Computed values

| Crystal | Case | Theory | Remark | ¹¹⁵In nuclear quadrupole coupling constant (C_Q) [MHz] |
|---|---|---|---|---|
| InGaZnO4 in the amorphous phase | In atom (bonded to 5 O at 2.10 to 2.17 Å), defect-free, quenched sample 6 | HSE06 on r²SCAN geometries | such values missed their lab check, which had only other elements; a learned potential made the glass; the sign means little, as η is near 1 | -117 |
| amorphous InGaO_x (In/Ga = 3/1) | In atom (bonded to 6 O; 2.88 Å from the defect) at interstitial H (charge -1; as a hydroxyl; nearest metals In at 2.7 Å, In at 2.7 Å, In at 2.7 Å, In at 2.8 Å and In at 2.9 Å) | HSE06 on r²SCAN geometries | such values missed their lab check, which had only other elements; a learned potential made the glass; it may ionize in a larger cell; metals trap two of the electrons, and in HSE06 such forms are almost never as stable as charge +1 | 165 |